Simulation summary

Crystal, Space group, Case, Theory, Remark, Result
Cl4TlU, C2/c, -, r²SCAN+U, -, spontaneous magnetization 0.19 T
C20H15ClN2O, P-1, -, HSE06, -, theoretical smallest valence-to-conduction band separation at the same k-point 2.42 eV; theoretical electronic band gap Eg with SOC included 2.42 eV
IrBi4, R-3m, -, r²SCAN+rVV10, -, theoretical electronic band gap Eg with SOC included 0.00 eV
TiZr2, Cmcm, -, r2SCAN, -, average net Bader charge per Zr atom -0.09 e; average net Bader charge per Ti atom 0.18 e
Ba6I3SbTe2, C2/m, Mössbauer signal from 121Sb nuclei, r²SCAN+rVV10, -, isomeric shift of Sb referred to InSb 1.14 mm/s; quadrupole coupling eQV_zz at the Sb site -1.36 mm/s; EFG tensor eigenvalue Vzz for Sb 3.10 ×10²¹ V/m²; electric field gradient asymmetry η at the antimony nucleus 0.07
Rb2MgCdCl6, R-3m, -, HSE06, -, theoretical band gap Eg 5.10 eV
BS3Tl3, P21/m, -, GW (G0W0@r²SCAN), -, theoretical band gap Eg 2.22 eV
La3YNi8, R3m, -, r2SCAN, -, EFG tensor eigenvalue Vzz for Y 0.40 ×10²¹ V/m²; electric field gradient asymmetry η at the yttrium nucleus 0.00
Ca2O6SnZr, R3, -, r2SCAN, -, elastic tensor component C11 298 GPa; elastic tensor component C12 131 GPa; elastic tensor component C13 104 GPa; elastic tensor component C33 203 GPa; elastic tensor component C44 86.7 GPa; elastic tensor component C14 -2.9 GPa
As8O18Th, C2/c, -, r2SCAN, -, 4p orbital population per As atom (occupied states) 1.4; occupied As 4p band center relative to the valence band maximum -4.35 eV; 2p orbital population per O atom (occupied states) 4.9; occupied O 2p band center relative to the valence band maximum -2.80 eV
Rh3Ti2Zn2, C2/m, -, r2SCAN, -, interband part of Im ε(ω) at a photon energy of 0.5 eV 14; interband part of Im ε(ω) at a photon energy of 0.75 eV 32; interband part of Im ε(ω) at a photon energy of 1 eV 31; interband part of Im ε(ω) at a photon energy of 1.25 eV 31; interband part of Im ε(ω) at a photon energy of 1.5 eV 27; interband part of Im ε(ω) at a photon energy of 2 eV 21
LaSb2Zn2, Cmcm, -, r2SCAN, -, unscreened Drude plasma energy 4.40 eV; minimum unscreened ħω_p over polarizations 1.15 eV; lowest plasmon energy 13.90 eV; solar absorptance αs (opaque) 42 %; daylight transmission at 10 nm thickness 17 %; width of the hyperbolic region 0.12 eV
As2NiSc, P4/nmm, -, r2SCAN, -, width of the hyperbolic region 0.00 eV; ⟨ε2^inter⟩ (800–2500 nm) 49
Ca2MgZn7, P-4m2, -, r2SCAN, -, interband part of Im ε(ω) at a photon energy of 3 eV 7.1; interband part of Im ε(ω) at a photon energy of 5 eV 3.8
HgO6PtSr3, R-3c, -, r2SCAN, -, absolute value of the nuclear quadrupole coupling constant of oxygen 6.08 MHz; highest NQR transition frequency for O 1.67 MHz
Li2SnGeBr6, R3, -, r²SCAN+rVV10 shifted to the HSE06 gap, -, refractive index n (λ → ∞) 2.10; high-frequency dielectric constant ε∞ 4.43; 589 nm refractive index 2.21; zero-frequency electronic birefringence Δn(0) 0.025; Δn at 589 nm 0.034; Abbe's number 14
Ca2Ga4Ir3Ni, P-4m2, -, r2SCAN, -, ρλ along the worst axis 26.0 ×10⁻¹⁶ Ω m²
CaAg2Ge2, P4/nmm, -, r2SCAN, -, theoretical band gap Eg 0.00 eV
Cl4GdK, P-1, -, r²SCAN+rVV10, -, Weiss constant θ -0.19 K
Bi4O11Ta2, P-1, -, r2SCAN, -, average atomic basin volume of bismuth from Bader analysis 18.8 Å3; average atomic basin volume of tantalum from Bader analysis 9.1 Å3; average atomic basin volume of oxygen from Bader analysis 14.0 Å3
Ge5La3, P-62c, -, r2SCAN, -, small-sphere absorption in water over the 400–700 nm range 14 μm²/μm³; small-sphere absorption in water over the 700–1350 nm range 4.2 μm²/μm³
TaS3, P21/m, -, r²SCAN+rVV10, -, hole effective mass mh* at 2° from the (001) normal 0.55 m_e; b-axis hole effective mass 1.0 m_e; hole eff. mass (2° from a) 2.2 m_e
HoRbSe4Si, P21/m, -, r²SCAN+rVV10, 4f levels left out, ΔE_hull 0.0 meV atom⁻¹; ρ 5.02 g/cc
TlHfH2Cl8, C2/m, -, r²SCAN+rVV10, -, daylight transmission at 10 nm thickness 92 %; width of the hyperbolic region 1.12 eV; ⟨ε2^inter⟩ (800–2500 nm) 0.05
CaGaInPt, Cmc21, -, r2SCAN, -, reflectivity for light of wavelength 450 nm 51 %; reflectivity for light of wavelength 550 nm 50 %; reflectivity for light of wavelength 633 nm 56 %; reflectivity for light of wavelength 650 nm 56 %
BaCaCu10, Pmmm, -, r2SCAN, -, average atomic basin volume of barium from Bader analysis 23.3 Å3; average atomic basin volume of calcium from Bader analysis 13.2 Å3; average atomic basin volume of copper from Bader analysis 15.1 Å3
MgN6Re2Sr3, P-3m1, -, r2SCAN, -, Re–N nearest-neighbor distance 1.78 Å; Mg–N nearest-neighbor distance 2.21 Å; Sr–N nearest-neighbor distance 2.62 Å
Ga3Hf4, P6/mmm, -, r2SCAN, -, ωp 3.87 eV; rms Fermi velocity ⟨v_F²⟩^(1/2) 6.23 ×10⁵ m/s; ρ0 × λ 21.6 ×10⁻¹⁶ Ω m²; smallest intraband plasma frequency 3.00 eV; max. plasma freq. 5.20 eV; resistivity–mean free path product along the best axis 11.8 ×10⁻¹⁶ Ω m²
Rb2CoMnS4, Fddd, -, r²SCAN+rVV10, -, spin polarisation at the Fermi level -100 %
Bi2Ga2Sn, P4/mbm, -, r²SCAN+rVV10, -, 4s orbital population per Ga atom (occupied states) 1.5; mean energy of the filled gallium 4s states measured from the Fermi level -5.16 eV; 4p orbital population per Ga atom (occupied states) 1.7; 5s orbital population per Sn atom (occupied states) 1.7; mean energy of the filled tin 5s states measured from the Fermi level -6.64 eV; 5p orbital population per Sn atom (occupied states) 2.3
BaMoO6Pd, P312, -, r2SCAN, -, incompressibility 95 GPa
SeTe2Y, Cmcm, -, HSE06, -, theoretical electronic band gap Eg with SOC included 0.00 eV